Ruddlesden-Popper-type Sr4Ti3O10, (001) film at +3% biaxial strain, space group Aea2, the ideal Ruddlesden-Popper cell's axes a ≤ b / LDA (remark: the same calculation in r2SCAN+rVV10 missed its lab check; the Ruddlesden-Popper cell can't hold tilts that may lower it; the cell is polar, so this may be a frozen ferroelectric's response; r2SCAN+rVV10 missed a lab check of how strain shifts anatase's soft mode) / soft-mode frequency along a 136 cm-1 / soft-mode frequency along b 136 cm-1 / soft-mode frequency along c 180 cm-1 / soft-mode share of the ionic permittivity along a 0.15 / soft-mode share of the ionic permittivity along b 0.15 / soft-mode share of the ionic permittivity along c 0.21
perovskite modification of BaSnO3, (001) film at 0% biaxial strain, space group I4/mcm, pseudocubic axes a ≤ b / LDA (remark: the same calculation in r2SCAN+rVV10 missed its lab check; its symmetry isn't settled; r2SCAN+rVV10 missed a lab check of how strain shifts anatase's soft mode) / soft-mode frequency along a 131 cm-1 / soft-mode frequency along b 130 cm-1 / soft-mode frequency along c 130 cm-1 / soft-mode share of the ionic permittivity along a 0.36 / soft-mode share of the ionic permittivity along b 0.37 / soft-mode share of the ionic permittivity along c 0.37
superlattice of alternating rutile TiO2 and SnO2 layers in the (001) orientation, 3 and 3 cation planes in turn, stress-free, space group Amm2, the ideal rutile cell's axes a ≤ b / LDA (remark: the same calculation in r2SCAN+rVV10 missed its lab check; the cell is polar, so this may be a frozen ferroelectric's response; undoped rutile TiO2 comes out much too soft) / soft-mode frequency along a 72 cm-1 / soft-mode frequency along b 72 cm-1 / soft-mode frequency along c 365 cm-1 / soft-mode share of the ionic permittivity along a 0.33 / soft-mode share of the ionic permittivity along b 0.33 / soft-mode share of the ionic permittivity along c 0.81
Ruddlesden-Popper-type Ba3Ti2O7, (001) film at 0% biaxial strain, space group Fmm2, the ideal Ruddlesden-Popper cell's axes a ≤ b / r²SCAN+rVV10 (remark: this method missed its lab check; functionals disagree on how polar it is; the cell is polar, so this may be a frozen ferroelectric's response; r2SCAN+rVV10 missed a lab check of how strain shifts anatase's soft mode) / soft-mode frequency along a 160 cm-1 / soft-mode frequency along b 160 cm-1 / soft-mode frequency along c 140 cm-1 / soft-mode share of the ionic permittivity along a 0.49 / soft-mode share of the ionic permittivity along b 0.49 / soft-mode share of the ionic permittivity along c 0.12